Task: estimate the r²SCAN+rVV10 result for monoclinic ordered Sc0.25Ga0.5Al0.25N [Pm] (remark: doubtful).
Answer: mh* (harmonic average over directions) 0.649 m₀

Q: What does DFT-PBEsol give for rhombohedral K4CuBr5 [R3m]?
A: The mh* (harmonic average over directions) is 2.561 m₀.